Computed values

Crystal & Symmetry & Functional & Remark & Formation energy [eV/atom] & measured \\
\hline
Cs2MgSi & Cmcm, no. 63 & SCAN & doubtful: it includes the strain energy of another functional's geometry & 0.00 & - \\
Sc4STe5 & C2/m & PET-OMAD-S (machine-learned potential) & - & -1.29 & - \\
Rb2MgCl2Br2 & I4/mmm, no. 139 & PBEsol & - & -1.91 & - \\
ordered inverse spinel Zn2TiO4 & - & LDA & doubtful: it includes the strain energy of another functional's geometry & -2.53 & formation enthalpy = -1649.8 kJ/mol, or -2.4427 eV/atom (tetragonal, 298 K) \\
Sc3PTe & P21/m, no. 11 & PBEsol & - & -1.17 & - \\
CuAlSTe & Cc, no. 9 & vdW-DF-cx & doubtful: it includes the strain energy of another functional's geometry & -0.56 & - \\
In2ScAgPd2 & I4mm, no. 107 & PBEsol & - & -0.51 & - \\
YSc2N & R-3m, no. 166 & r2SCAN & - & -0.98 & - \\
AgCuGa2Te2Se2 & C2, no. 5 & MS-PBEl & - & -0.32 & - \\
Cd2SiGePAs3 & P1, no. 1 & LDA & - & -0.09 & - \\
BaCo2F6 & P-31m, no. 162 & PBEsol & - & -2.37 & - \\
Rh3In4 & R-3m, no. 166 & r2SCAN & - & -0.49 & - \\
Sr4AgAu3Bi4 & P-43m, no. 215 & r2SCAN+rVV10 & - & -0.75 & - \\
Cs2AgBiI5Br & I4mm & MS2 & doubtful: it includes the strain energy of another functional's geometry & -1.05 & - \\
Ru3RhAl4 & P4/mmm, no. 123 & LDA & doubtful: it includes the strain energy of another functional's geometry & -0.76 & - \\
RuCo5Cu2 & Immm, no. 71 & vdW-DF2 & doubtful: it includes the strain energy of another functional's geometry & 0.20 & - \\
Mg5In & Amm2, no. 38 & vdW-DF & doubtful: it includes the strain energy of another functional's geometry & -0.01 & - \\
Rb2Se5 & C2/m & WC & - & -0.68 & - \\
Hf3TaSe8 & P2/m & rev-vdW-DF2 & - & -1.25 & - \\
HfZr4Se10 & C2/m & r2SCAN+D3(BJ) & - & -1.57 & - \\
Sc2AlN3 & P21/m, no. 11 & MS0 & doubtful: it includes the strain energy of another functional's geometry & -1.74 & - \\
Ge2TeSe6 & C2/m, no. 12 & rev-vdW-DF2 & - & -0.07 & - \\
TiCu3Al2 & P63/mmc, no. 194 & PBEsol & - & -0.28 & - \\
TaMo2Se6 & Cm, no. 8 & r2SCAN+D3(BJ) & - & -0.81 & - \\